Calculated properties

| Crystal | System | Functional | Remark | Shortest Si-Co bond distance [Å] | max. Si-Co bond distance [Å] | min. Si-Si bond distance [Å] | Si-Si bond length (max) [Å] | Bond length between surface Si and adsorbate F [Å] |
|---|---|---|---|---|---|---|---|---|
| clean Si-Co-Si trilayer-terminated CoSi2(111) | surface Si atom (bonded to 2 Co and 2 Si, and to F of the adsorbate; level with the adsorbate-free surface's top heavy atom) beside reacted F2 (split into 2 × F (on Si)), 0.91 nm⁻² coverage | r²SCAN+rVV10 | other products may be lower | 2.22 | 2.24 | 2.56 | 2.59 | 1.60 |